Calculated properties

Calculations on BaGe4O9 (P321) (+0.8% biaxial strain in the (11-20) plane) with GGA-PBEsol yield a static dielectric constant of 12.0.

With r²SCAN, we obtain for SiC (No. 156) a static dielectric constant of 9.9. Experimentally, SiC (phase not stated) has a static permittivity of 9.72 (single crystal, infrared Lorentz oscillator parameter).

With GGA-PBEsol, we obtain for CsRb₃P₂F₁₀ (No. 25) a static dielectric constant of 8.1.

With GGA-PBEsol, we obtain for Ga₄AlBP₆ (No. 156) (remark: doubtful) a static dielectric constant of 12.1.

With GGA-PBEsol, we obtain for BeCd₂Se₂Te (No. 156) (remark: doubtful) a static dielectric constant of 10.5.

With GGA-PBEsol, we obtain for NaLi2AcBi2 (P-3m1) (remark: doubtful) a static dielectric constant of 29.0.

Calculations on CsH (Pm-3m) with DFT-LDA yield a static dielectric constant of 12.1.

Calculations on Na₂UO₄ (No. 55) (+3% shear strain between [100] and [010]) with GGA-PBEsol yield a static dielectric constant of 10.8.

With GGA-PBEsol, we obtain for Mg₂SnCdS₄ (No. 12) a static dielectric constant of 36.7.

With GGA-PBEsol, we obtain for CaZnSe₂ (No. 122) a static dielectric constant of 16.7.

Calculations on Li2CN2 (I4/mmm) (+0.5% biaxial strain in the (001) plane) with GGA-PBEsol yield a static dielectric constant of 5.2.

With GGA-PBEsol, we obtain for delafossite CuInO2 (R-3m) (-1.5% uniaxial strain along [1-100], other dimensions held) (remark: doubtful) a static dielectric constant of 8.6.